First-principles data

Calculations on Al on Si's site next to B on C's site in 3C-SiC in F-43m (3C polytype, charge -1, spin 1/2, about C3v symmetry, nucleus: Si with 4 C at 1.87 to 1.89 Å, 4.66 Å from the atom with the most spin, mean of 3 alike) with HSE06 hybrid DFT (remark: the isotropic part lacks core polarization) yield a Si-29 contact hyperfine constant of -5.01 MHz and a ²⁹Si dipolar hyperfine coupling T (A∥ = a$_{iso}$ + 2T) of -1.16 MHz.
With DD-PBE0 on HSE06 geometries, we obtain for Bi on Si's site next to interstitial Si in diamond cubic Si in Fd-3m (charge 0, spin 1/2, about Cs symmetry, nucleus: Si with 4 Si at 2.33 to 2.37 Å, 5.27 Å from the atom with the most spin, mean of 2 alike) (remark: the isotropic part lacks core polarization) a Si-29 contact hyperfine constant of -22.3 MHz and a ²⁹Si dipolar hyperfine coupling T (A∥ = a$_{iso}$ + 2T) of -1.40 MHz.
Calculations on a pair made of hafnium at the silicon position and hafnium at the silicon position in beta-silicon nitride (charge -1, spin 1/2, about C1 symmetry, nucleus: Si with 4 N at 1.67 to 1.76 Å, 2.99 Å from the atom with the most spin) with PBEsol on HSE06 geometries (remark: the isotropic part lacks core polarization) yield a Si-29 contact hyperfine constant of -15.3 MHz and a ²⁹Si dipolar hyperfine coupling T (A∥ = a$_{iso}$ + 2T) of -0.48 MHz.